DFT results

| crystal | case | method | remark | Ru Bader charge (ground state) [e] | Bader charge of Ru with the core hole (hole charge included) [e] |
|---|---|---|---|---|---|
| Ru(0001), with a full layer of H in fcc hollows | surface Ru atom (bonded to 2 H and 9 Ru, and to C of the adsorbate; 0.1 Å above the adsorbate-free surface's top heavy atom) beside reacted C2H2 (turned into C2H3 (with H from the slab, on Ru)), coverage 0.99 per nm² | r2SCAN on r2SCAN+rVV10 geometries | other products may be lower | 0.26 | -0.08 |